{"formula": "Pb2Sn2SeS2Te", "sg": "Amm2", "xc": "rVV10", "remark": "doubtful: the cell and its end members may not have kept one structure", "alloy formation enthalpy from the Amm2 parent compounds Pb2Sn2S3Te and Pb2Sn2Se3Te [meV atom⁻¹]": 5.484}